{"compound": "W₂Ni₂AgAu", "space_group": "Imma", "method": "DFT-PBEsol", "volume [Å³ per atom]": 14.3}